compound & symmetry & case & method & remark & result \\
\hline
3-atom Mo cluster on Mo(110), with half a layer of O in threefold hollows (2×1) & - & lowest form found, including any reaction with the surface & r2SCAN+rVV10 & this method missed its lab check; it reacts with the surface, and a lower structure may well be missing & E$_b$ = [n E$_{adatom}$/slab − E$_{cluster}$/slab − (n − 1) E$_{slab}$]/n 1.27 eV; energy per atom relative to the bulk metal 1.03 eV; average binding energy per atom of the supported cluster, free-atom reference (positive = bound) 4.96 eV \\
amorphous InGaZnO4 (cooled at 3 K/ps) & - & O atom (bonded to 3 Ga; 3.82 Å from the defect) at interstitial H (charge -1; as H on metal; nearest metals Zn at 1.7 Å, In at 1.8 Å, In at 2.8 Å, Ga at 3.3 Å and Zn at 3.5 Å) & r2SCAN meta-GGA & such values missed their lab check; a learned potential made the glass; usually not the lowest form at this charge & ¹⁷O quadrupole coupling C_Q (eQV_zz/h) 4.23 MHz; asymmetry parameter η of the electric field gradient tensor 0.58 \\
cubic Ge & Fd$\bar{3}$m, No. 227 & under a constant hydrostatic pressure of 4 GPa, in shear on (111) along [11-2], other stresses relaxed, stress and strain counted from the hydrostatic state & r2SCAN meta-GGA & - & strain enthalpy at 1.4% shear strain 0.6 meV/atom; strain enthalpy at 3.5% shear strain 4.0 meV/atom; strain enthalpy at 7% shear strain 15.3 meV/atom; strain enthalpy at 10.5% shear strain 32.9 meV/atom; strain enthalpy at 14% shear strain 55.4 meV/atom; strain enthalpy at 17.5% shear strain 81.2 meV/atom \\
cyclo[CH(SiCl3)CHCHCHCH] adsorbed on Ni/Si-terminated NiSi(010) (axes b < a < c) & - & - & RPBE//rev-vdW-DF2 & the same calculation in rev-vdW-DF2 missed its lab check on binding energies & ΔG of adsorption at 200 °C and a pressure of 10 Pa, harmonic adsorbate model 0.75 eV; ΔG of adsorption at 300 °C and a pressure of 10 Pa, harmonic adsorbate model 1.07 eV; ΔG of adsorption at 400 °C and a pressure of 10 Pa, harmonic adsorbate model 1.38 eV \\
coincidence interface of Si-terminated CoSi2(111) with Ti(0001) & - & matched at 7:12 surface cells, rotated by 10.9°, Ti strained by -2.2% and -2.2% & r2SCAN meta-GGA & an idealized interface; the partner has distorted; the interface was relaxed in a higher electronic state & smallest cross-interface Co-Ti distance 2.64 angstrom; smallest cross-interface Si-Ti distance 2.46 angstrom \\
β-Si$_3$N$_4$ & - & C$_{Si}$–P$_{Si}$ complex, charge -3 & r2SCAN meta-GGA & - & 2-atom average of the N net atomic charge (Bader) at 1.7 Å from the defect center -1.86 e; net atomic charge from Bader analysis for one N atom 1.8 Å from the center of the defect -2.16 e; 2-atom average of the N net atomic charge (Bader) at 2.4 Å from the defect center -2.25 e; net atomic charge from Bader analysis for one Si atom 2.5 Å from the center of the defect 3.06 e; net atomic charge from Bader analysis for one Si atom 2.6 Å from the center of the defect 3.06 e; net atomic charge from Bader analysis for one N atom 2.9 Å from the center of the defect -2.21 e \\
freestanding (001)-oriented monoclinic Hf$_{0.5}$Zr$_{0.5}$O$_2$ (P21/c) thin film with a thickness of 6 cation layers & - & Hf and Zr in alternate planes, with 2 H2O taken up on each face per 27 Å² cell & r2SCAN on r2SCAN+rVV10 geometries & not checked against measurements & relative energy (references: bulk monoclinic P21/c and free H$_2$O, 0 K) -24.7 meV per cation; bulk energy of the parent phase with respect to monoclinic P21/c bulk 0.3 meV per cation \\
gas-phase reaction Ru(chd)(CO)2 + Si(OH)(NH2)3 → RuH(OSi(NH2)3)(chd)(CO)2 & - & second reactant: a molecular model of a silanol on nitride; surface modeled: silicon nitride; chd: 1,3-cyclohexadiene & ωB97M-V//ωB97X-D3(BJ) & not checked against measurements; the new group bends back onto the metal, which a surface may not allow & molar reaction enthalpy Δ$_r$H at T = 298 K -49.4 kJ mol⁻¹; Gibbs free energy change for the reaction at 100 °C and 1 bar 26.1 kJ mol⁻¹; Gibbs free energy change for the reaction at 200 °C and 1 bar 47.5 kJ mol⁻¹; Gibbs free energy change for the reaction at 300 °C and 1 bar 69.0 kJ mol⁻¹; Gibbs free energy change for the reaction at 400 °C and 1 bar 90.4 kJ mol⁻¹ \\
(2×1)-reconstructed Si(100) surface with each dimer atom capped by one H & - & S atom (in F4S, which has no bond to the surface; bonded to 4 F) of reacted SF6 (split into F4S (with no bond to the surface) and 2 × F (on Si)), coverage 0.85 per nm² & r2SCAN ΔSCF on r2SCAN+rVV10 geometries & not checked against measurements; other products may be lower; less sure, as electrons probably drifted into a level that the hole pulls down; a charge-transfer final state, so the main line may lie higher & S 2p3/2 binding energy shift relative to S bonded to 6 F in gas-phase SF$_6$ -6.05 eV; core-hole screening part of the S 2p3/2 CLS relative to S coordinated to 6 F in an isolated SF$_6$ molecule -2.60 eV \\
antipolar Pbca ZrO$_2$ co-doped with 3.12% Sc on the cation sublattice and 1.56% F on the anion sublattice & - & stress-free, one quasi-random Zr31ScO63F cell & DFT-LDA & not checked against measurements & smallest pseudocubic lattice constant 4.985 angstrom; b$_{pc}$ (a$_{pc}$ ≤ b$_{pc}$ ≤ c$_{pc}$) 5.032 angstrom; longest pseudocubic lattice parameter 5.208 angstrom \\
SiO2 & P3121 & cleavage on the (0001) plane, α-quartz structure, cut between atomic planes 0.54 Å apart, with O outermost on both sides & r2SCAN meta-GGA & - & broken-bond density 9.6 per nm²; longitudinal elastic constant normal to the plane 107 GPa \\
gaseous Ga(O2CH)3⁻ & - & doublet, rearranged, anion of: tris(formato)gallium & ωB97X-D3(BJ) & - & zero-point vibrational energy (ZPVE) 1.904 eV \\
freestanding (011)-oriented ZrO$_2$ thin film 8 cation layers thick, cut from the ferroelectric orthorhombic Pca2_1 phase & - & polar axis c, 1×2 cell, with 3 × (F⁻ added on the positive face and O replaced by F on the negative face) per 76 Å² cell & r2SCAN+rVV10 & not checked against measurements; it may have no barrier to the lower form; only metastable & average Bader charge on the cations of cation plane 1, counting from the surface with positive polarization charge 2.65 e; average Bader charge on the cations of cation plane 2, counting from the surface with positive polarization charge 2.68 e; average Bader charge on the cations of cation plane 3, counting from the surface with positive polarization charge 2.67 e; average Bader charge on the cations of cation plane 4, counting from the surface with positive polarization charge 2.68 e; average Bader charge on the cations of cation plane 5, counting from the surface with positive polarization charge 2.68 e; average Bader charge on the cations of cation plane 6, counting from the surface with positive polarization charge 2.67 e \\
Si$_{22}$C$_{22}$O$_{33}$H$_{66}$ model of organosilicate glass (SiCOH) with a methyl-to-silicon ratio of 1 & - & reaction Si-CH3 + HCl → Si-Cl + CH4 of one molecule with one Si-CH3 bond, at one 1.84 Å bond picked as typical, with the attacked Si bonded to 3 O and 1 C, and the leaving C to 3 H and 1 Si at angles of 111°, 111° and 111° to the bond & r2SCAN+rVV10 & this method missed its lab check on reaction energies; the glass is a bond-switching model & Gibbs energy of reaction Δ$_r$G (25 °C, by-product as a free gas, all partial pressures 1 bar) -1.01 eV; Gibbs energy of reaction Δ$_r$G (400 °C, by-product as a free gas, all partial pressures 1 bar) -0.98 eV; Gibbs energy of reaction Δ$_r$G (900 °C, by-product as a free gas, all partial pressures 1 bar) -0.90 eV \\
O-vacancy defect near the interface of an amorphous SiO$_2$ film on amorphous InGaZnO$_4$ & - & 2.2 Å into the amorphous InGaZnO4 from interface 1, total charge +1, reaction: H in the O vacancy → the vacancy + H on a nearby anion & HSE06 hybrid DFT & one path at one site in one model; an end point may not be fully relaxed; may include a change elsewhere in the stack; the products have a lower arrangement; not checked against measurements & back-reaction barrier, E$_b$,rev 1.31 eV; reaction energy (negative = exothermic) 0.18 eV \\
wurtzite AlN with Gd on 8.33% of the cation sites & - & (0001) film at -3% biaxial strain, one quasi-random Al44Gd4N48 cell & DFT (PBEsol) & not checked against measurements & cell length a 3.081 angstrom; c-axis length 5.146 angstrom \\
Ru(0001), with a full layer of H in fcc hollows & - & N atom (in C11H24N3Zr, which has no bond to the surface; bonded to H, 2 C and Zr) of reacted ZrCp(NMe2)3 (turned into C11H24N3Zr (with H from the slab, with no bond to the surface)), coverage 0.99 per nm² & r2SCAN ΔSCF on r2SCAN+rVV10 geometries & not checked against measurements; other products may be lower & initial-state part of the N 1s shift (relative to N bonded to 2 C and Zr in gaseous ZrCp(NMe2)3, after adding the adsorbate-free surface's work function) 3.97 eV \\
an O vacancy in amorphous In-Zn oxide (In:Zn = 1:1) & - & mean over sites & DD-PBE0 & a learned potential made the glass; not checked against measurements; leaves out sites that trap nothing, so probably too deep for the whole film; some of its traps are shallow in r2SCAN, and may ionise in a larger cell & (+2/0) CTL below the CBM 0.02 eV; E$_C$ − ε(+2/0) after any downhill hop in each charge state -0.12 eV; E$_C$ − ε(+2/0), both charge states at one site 0.16 eV \\
amorphous In-Zn-O with In:Zn = 1:5 & - & O atom (bonded to 2 In and 3 Zn at 1.95 to 2.52 Å), defect-free, quenched sample 1 & HSE06 on r2SCAN geometries & such values missed their lab check; a learned potential made the glass & ¹⁷O quadrupole coupling C_Q (eQV_zz/h) -1.76 MHz \\
a vacancy of W in free-standing monolayer 2H-WS2 & - & - & dielectric-dependent range-separated hybrid r2SCAN & such values missed their lab check & (+1/0) CTL above the VBM 0.27 eV; (+1/0) CTL below the CBM 2.66 eV; absolute (+1/0) transition level (vacuum level = 0) -6.16 eV; (0/-1) CTL above the VBM 1.58 eV; (0/-1) CTL below the CBM 1.35 eV; absolute (0/-1) transition level (vacuum level = 0) -4.85 eV \\
amorphous In-Zn-O with In:Zn = 1:2 & - & Zn atom (bonded to 4 O; 2.57 Å from the defect) at interstitial H (charge +1; as a hydroxyl; nearest metals Zn at 2.5 Å, Zn at 2.6 Å, In at 2.6 Å, In at 2.6 Å and Zn at 2.8 Å) & HSE06 on r2SCAN geometries & such values missed their lab check; a learned potential made the glass & ⁶⁷Zn NMR quadrupolar coupling parameter C_Q 26.1 MHz \\
reaction Ti(CH3CH(CH3)O)(NH2)* → Ti(CH3CH(CH3)O)* + NH2* on N/Ti-terminated TiN(100) & - & - & rev-vdW-DF2 & this method missed its lab check & activation barrier relative to the adsorbed reactant 2.14 eV \\
the gas-phase reaction BeH2 → BeH + H & - & - & a collision-limit estimate on r2SCAN-D4//PBE0-D3(BJ) & not checked against measurements & common logarithm of an upper bound on the high-pressure-limit rate constant in s⁻¹ at 200 °C -24.4; common logarithm of an upper bound on the high-pressure-limit rate constant in s⁻¹ at 300 °C -17.2; common logarithm of an upper bound on the high-pressure-limit rate constant in s⁻¹ at 400 °C -12.2 \\
m-HfO$_2$(001) on a-SiO$_2$ & - & O atom (bonded to 1 Si at 1.64 Å and 2 Hf at 2.08 to 2.35 Å; at the interface) in a stack & PBEsol ΔSCF on HSE06 geometries & atoms' shifts narrowly missed their lab check; one small model of the interface & O 1s CLS vs. the average BE in the m-HfO$_2$ interior 1.10 eV; initial-state part of the O 1s shift (relative to the mean line inside the monoclinic HfO2) 0.48 eV; final-state (screening) part of the O 1s shift (relative to the mean line inside the monoclinic HfO2) 0.62 eV \\